Task: estimate the r2SCAN result for the (10-10) hexagonal BaGa(BO₃)F₂ surface (P6₃/m) (top layer half a layer of Ba, then O, from the bulk band edges).
Answer: ionization energy 6.43 eV